{"compound": "layered hexagonal (held flat) AlN with Ca on 12.5% of the cation sites and Hf on 12.5% of the cation sites", "system": "stress-free, one quasi-random Al36Ca6Hf6N48 cell", "method": "r²SCAN+rVV10", "volume per cation [Å^3]": 22.10, "c/a lattice parameter ratio": 1.269}
{"compound": "InGaZnO4 in the amorphous phase", "system": "11 O atoms (those within 4 Å of the defect) at interstitial H (charge -1; as H on metal; nearest metals Ga at 1.6 Å, In at 2.1 Å, In at 2.7 Å, Zn at 3.3 Å and In at 3.4 Å)", "method": "r2SCAN meta-GGA", "remark": "not checked against measurements; a learned potential made the glass; usually not the lowest form at this charge; without the cell's charged background, about 0.2 eV higher per unit of positive charge", "average defect-induced change in the initial-state O 1s binding energy of the same atoms [eV]": -0.09}
{"compound": "a Ga vacancy near the interface of Al2O3 on GaN(0001)", "system": "0.8 Å into the GaN from interface 1, the Ga face, (0001), of GaN against Al2O3, at a site bonded to 3 N + 1 O", "method": "TASK", "remark": "one site in one model; includes a wider rearrangement of the stack; not converged with the cell's size; a broken-symmetry spin state; the same calculation in HSE06 missed its lab check", "defect effective U parameter centered on charge state -1 [eV]": 0.82}
{"compound": "gas-phase oxidative addition Ru(chd)(CO)2 + H2O → RuH(chd)(OH)(CO)2", "system": "chd: 1,3-cyclohexadiene", "method": "PBE0-D3(BJ)//ωB97X-D3(BJ)", "remark": "the same calculation in ωB97M-V missed its lab check on activation energies; part of the path wasn't followed, so the barrier may be higher", "activation enthalpy ΔH‡ at 298 K for the singlet pathway from isolated reactants [kJ mol⁻¹]": 103.1}
{"compound": "O vacancy near the amorphous-Al2O3/bixbyite-In2O3(001) interface", "system": "0.0 Å into the bixbyite In2O3 from interface 1, at a site bonded to 1 Al + 2 In", "method": "HSE06 hybrid DFT", "remark": "one site in one model; this method missed its lab check", "isotropic hyperfine coupling constant A_iso of the 115In nucleus with the most spin density, charge state +1 [MHz]": 2429.4}
{"compound": "the gas-phase dissociation MoCl4(PMe3)2 → MoCl4(PMe3) + PMe3", "method": "ωB97M-V//ωB97X-D3(BJ)", "remark": "not checked against measurements", "BDE(0 K) [eV]": 1.34}
{"compound": "Si atom inserted into amorphous W2N", "system": "geometry-optimized from the largest cavities, site average", "method": "r2SCAN meta-GGA", "remark": "this method missed its lab check; a learned potential made the glass; the glass settled further at some sites; single hops understate the barrier to diffusion", "activation energy of the lowest-barrier elementary jump [eV]": 1.27, "E_sol at the saddle point of the easiest hop, referenced to bulk Si [eV]": 1.56}
{"compound": "2H-WSe2", "system": "K(W) center, chemical potentials referenced to the elemental phases", "method": "rev-vdW-DF2 with HSE06 band edges", "remark": "not checked against measurements", "defect formation energy with E_F halfway between the VBM and CBM [eV]": 5.03, "favored charge state for the Fermi level at the gap center [e]": -1}
{"compound": "amorphous SiO2 with a surface OH density of 4.1 nm⁻²", "system": "C atom (in a molecule with no bond to the surface; bonded to 2 H, O and C) of intact adsorbed BuOH, surface concentration Γ = 0.69 nm⁻²", "method": "r²SCAN on r²SCAN+rVV10 geometries", "remark": "one small patch, and a learned potential made the glass; the surface is metastable, as it has a lower form", "ground-state partial charge on C from Bader analysis [e]": 0.48, "net Bader charge of the core-ionized carbon atom, core-hole charge included [e]": -0.59, "gain in QTAIM electron population of the adsorbate due to the core hole (exaggerates the charge transfer)": 0.07}
{"compound": "aqueous Si(OH)3-CH=CH2", "system": "pre-attack state, target bond denoted by the dash", "method": "B3LYP-D4/C-PCM", "internuclear distance of the scissile Si–C bond to the leaving group [angstrom]": 1.842}
{"compound": "4H-SiC", "space_group": "P6_3mc", "system": "Ta(C) center, Wyckoff 2a site with 4 Si neighbours, mean distance 1.89 Å, chemical potentials set to the elemental phases", "method": "r²SCAN with HSE06 band edges", "remark": "not converged with the cell's size; not checked against measurements", "defect formation energy with E_F halfway between the VBM and CBM [eV]": 8.75, "favored charge state for the Fermi level at the gap center [e]": 1}
{"compound": "ZnO", "system": "Se(O) center, charge +1, spin 1/2, about C1 symmetry, nucleus: O with 4 Zn at 1.95 to 1.99 Å, 3.27 Å from the atom with the most spin", "method": "r²SCAN on HSE06 geometries", "remark": "in a test radical the isotropic part was over 25% off the all-electron value", "isotropic hyperfine interaction with the oxygen-17 nucleus [MHz]": -13.2, "electron–nuclear dipolar coupling constant T for ¹⁷O (A∥ = A_iso + 2T) [MHz]": -10.9}